F/α-cristobalite SiO2(101) at a coverage of 4.9 nm⁻², etch step (*O)2SiF2 + H2O(g) → (*O)SiF2(OH) + *OH (H2O breaking the Si-O back bond; once the site has reacted with 1 HF), 1.63 nm² supercell; r2SCAN+rVV10 (remark: not checked against measurements); energy of adsorption before reaction (negative = favourable) -0.33 eV; ΔE (separated reactants → product) -0.08 eV; energy change on forming the product from the separated reactants at the most favourable site identified -0.32 eV
Si(100)-(2×1):H with one H on each dimer atom, etch step (*Ge)(*Si)(*SiH)SiF + HF(g) → (*Ge)(*SiH)SiF2 + *SiH (HF breaking the Si-Si back bond; Ge in place of one of the site's Si neighbours), surface unit cell of 1.18 nm²; ωB97M-V//r2SCAN+rVV10 with a CCSD(T) cluster correction (remark: not checked against measurements); adsorption energy of the reactant in the initial state, negative when bound -0.34 eV; ΔE_rxn (separated reactants → product) -0.81 eV